formula, space group, case, functional, remark, excess energy over the bulk crystal (0 K) [eV/atom], excess energy per nominal surface area (0 K) [J/m²]
Co (cobalt), Fm-3m, "freestanding [110]-oriented nanowire, 0.46 nm in diameter,, 4 atoms per repeat", RPBE on rescaled PBEsol geometries, not checked against measurements, 1.294, 2.21
Pt (platinum), Fm-3m, "freestanding 0.39-nm-thick (100)-oriented thin film, 2 atomic layers", r2SCAN on rescaled PBEsol geometries, not checked against measurements, 1.006, 2.07
IrAl, Pm-3m, "freestanding [100]-oriented nanowire, 1.47 nm in diameter,, 38 atoms per repeat, as Al19Ir19", RPBE on rescaled r2SCAN geometries, not checked against measurements, 0.501, 2.15
TiSi2 (titanium disilicide), Fddd, "freestanding 1.49-nm-thick (001)-oriented thin film, with a the shortest axis and c the longest, 7 atomic layers", RPBE on rescaled r2SCAN geometries, not checked against measurements, 0.208, 1.74